Simulation summary

- amorphous Al2O3 with 7.2 OH per nm², surface Al atom (bonded to 4 O, and to N of the adsorbate; 1.7 Å below the adsorbate-free surface's top heavy atom) beside intact adsorbed SiMe2(NMe2)2, coverage 0.90 per nm²: r²SCAN+rVV10 (remark: one small patch, and a learned potential made the glass; the surface is metastable, as it has a lower form) shortest Al-O bond distance 1.82 Å, maximum bond distance r_max(Al–O) 1.98 Å, distance from surface Al to the bonded N atom of the adsorbate 2.14 Å